Within DFT-PBEsol, the α-elemental iron(1 1 0) surface (7.9 Å film) is found to have a surface formation energy of 2.91 J/m². When Fe (bcc, Im-3m) is measured, the mean surface energy is 2.1 J/m².